compound & space group & case & theory & result \\
\hline
HfSnTe4 & P-3m1 & at 2 GPa & r2SCAN+rVV10 & calculated VBM–CBM gap 0.00 eV \\
trigonal HfNb2O9Pb3 & P-3m1, #164 & - & PBEsol+DMFT & largest long-lived d-shell local moment in the paramagnetic state 0.279 μB; largest instantaneous d-shell magnetic moment 1.484 μB; QP mass enhancement 1.253 \\